Computed values

With B3LYP-D4/C-PCM, we obtain for the first intermediate in the aqueous cleavage of the Ge-Ge bond of Ge(OH)F2-GeH3 (a cluster model of germanium) by HF2⁻ (3 further explicit waters, etchant at 1 mol/L, associative path; at this point: adduct) a Ge–Ge(leaving group) distance of 2.438 Å.